According to HSEsol, a thin (001)-oriented layer of LaRuSn (about 10 Å thick (on the ordered crystal's own axes), with Y for the outermost La) has a calculated band gap of 0.00 eV. According to HSE, tetragonal ordered Mg0.5Cd0.5Te in #123 has a calculated band gap of 0.00 eV. According to GGA-PBEsol, a (001)-oriented orthorhombic LaYGe3 surface in #63 (8.0 Å film) has a calculated band gap of 0.00 eV. According to PBEsol+D3(BJ), a thin (010)-oriented layer of Mg3Ga2Al (about 7 Å thick ({001} on the underlying tetragonal axes), with Ag for the outermost Mg) has a calculated band gap of 0.00 eV. At the HSE level, a (010)-oriented orthorhombic strontium zirconium selenide surface in #62 (7.9 Å film) shows a calculated band gap of 2.16 eV. According to r2SCAN0, monoclinic CsRb2Au3As2 in #12 has a calculated band gap of 2.50 eV. According to GLLB-SC, monoclinic ScSb3Se4S2 in #6 has a calculated band gap of 1.20 eV. At the HSE level, monoclinic ZnScAlSnN4 in #6 shows a calculated band gap of 1.98 eV. According to HSEsol, a (110)-oriented orthorhombic BaCaZnAs2 surface in #36 (4.2 Å film) has a calculated band gap of 1.79 eV. According to GGA-PBEsol, MgCd2Zn2S5 in Imm2 has a calculated band gap of 1.62 eV. At the HSE level, a (100)-oriented orthorhombic BaYNO surface in #29 (3.6 Å film) shows a calculated band gap of 1.66 eV. According to rev-vdW-DF2, monoclinic Y2OI2 in #12 has a calculated band gap of 0.00 eV. At the PBEsol+DMFT level, a (11-20)-oriented trigonal TlNiGaF6 surface in #149 (10.4 Å film) shows a calculated band gap of 5.62 eV. According to r2SCAN+rVV10, cubic cobalt phosphoselenide in #198 has a calculated band gap of 1.11 eV. According to r²SCAN, Ni3Zn in Pm-3m has a calculated band gap of 0.00 eV. At the HISS level, Ca4PtAu in P4/mmm shows a calculated band gap of 0.00 eV. At the HSE12s level, trigonal Nb3TiC2Ge2 in #156 shows a calculated band gap of 0.00 eV. At the HSE level, rhombohedral LaPdAg2In4 in #166 shows a calculated band gap of 0.00 eV. According to HSE03, the (11-20) surface of SrAl in R-3m (4.5 Å film) has a calculated band gap of 0.00 eV. According to HSE03, a (100)-oriented tetragonal GdCu2Ge2 surface in #139 (6.0 Å film) has a calculated band gap of 0.00 eV. According to OFR2, monoclinic Mo2Ir3Pt3 in #6 has a calculated band gap of 0.00 eV. According to HISS, the (11-20) surface of NiAuSnBi in P3m1 (8.4 Å film) has a calculated band gap of 0.00 eV. At the HISS+SOC level, rhombohedral ScInSe2 in #160 shows a calculated band gap of 0.68 eV. At the DFT-LDA level, orthorhombic YTaIr2Sb2 in #31 shows a calculated band gap of 0.83 eV.